Simulation summary

With r²SCAN, we obtain for SnIn2Al2O8 (C2/m, #12) (remark: doubtful) a hole mass (harmonic mean over directions) of 3.970 m_e. With PBEsol, we obtain for PdBaS2O6 (C2/c, #15) a hole mass (harmonic mean over directions) of 1.750 m_e, a shear modulus (Hill average) of 14.32 GPa, a Young's modulus (Hill average) of 38.28 GPa, a Poisson's ratio (Hill average) of 0.336 and a longitudinal speed of sound in a polycrystal of 3.731 km/s. Calculations on AlInBAs3 (Cm, #8) with PBEsol (remark: doubtful: the gap is so narrow that the bands may be inverted) yield a hole mass (harmonic mean over directions) of 0.122 m_e. Calculations on TiZrSe2S4 (Pm, #6) with HSE06+D3(BJ) yield a hole mass (harmonic mean over directions) of 0.399 m_e and an energy of mixing from ZrTiS6 and ZrTiSe6 in the Pm structure of 17.95 meV/atom.